DFT results

r²SCAN+rVV10//rev-vdW-DF2 gives the elementary step SiF(CH3)2* + * → SiFCH3* + CH3* on Pt(111) (remark: not checked against measurements) a ΔEr (each adsorbed species calculated separately) of -0.66 eV.
r²SCAN on r²SCAN+rVV10 geometries gives the reaction Nb-O + HBr → Nb-Br + H-O of one molecule with one Nb-O bond in amorphous Nb2O5 (at one 1.91 Å bond picked as typical, with the attacked Nb bonded to 5 O, and the leaving O to 2 Nb at an angle of 151° to the bond) (remark: the same calculation in r2SCAN+rVV10 missed its lab check on reaction energies; a learned potential made the glass; other bonds change too; the search is unsure in glasses with a metal; the molecule splits at another bond first; the attacked bond doesn't fully break) an energy change on reaction, starting from the free gas and the gas-free glass (negative when favoured) of 0.32 eV.
optB88-vdW//rev-vdW-DF2 predicts that HCHO* → CH2* + O* on Ru(0001) precovered with 2.9 CH2CHCH2/nm² (1.02 nm² of surface per periodic cell) (remark: not checked against measurements) has a ΔEr (each adsorbed species calculated separately) of -1.03 eV.
rev-vdW-DF2 predicts that the reaction CF2* → CF* + F* on Rh(100) (remark: not checked against measurements) has a ΔEr (each adsorbed species calculated separately) of -0.89 eV.
r²SCAN+rVV10//rev-vdW-DF2 gives the reaction Al(N(CH3)2)(dmap)* → Al(dmap)* + N(CH3)2* on Al/Cu-terminated η2-CuAl(001) (axes b < c < a) (dmap: 1-dimethylamino-2-propoxide) (remark: this method puts whole depositions too far uphill) a ΔEr (each adsorbed species calculated separately) of 0.48 eV.
rev-vdW-DF2 gives SiI4(a) → SiI3(a) + I(a) on CoSi2(110)-Co/Si (remark: not checked against measurements) a ΔEr (each adsorbed species calculated separately) of -1.50 eV.
r²SCAN+rVV10//rev-vdW-DF2 predicts that the elementary step *SiHCl2 → *SiHCl + *Cl on the Si/Ti-terminated (131) facet of TiSi2 (C54 structure, a < b < c) (remark: not checked against measurements) has a ΔEr (each adsorbed species calculated separately) of -1.06 eV.
optB88-vdW//rev-vdW-DF2 predicts that CH3CHCH2N(CH3)CH3* → CH3CHCHN(CH3)CH3* + H* on the Ni/Si-terminated NiSi(010) surface (lattice parameters b < a < c) (remark: not checked against measurements) has a ΔEr (each adsorbed species calculated separately) of 0.21 eV.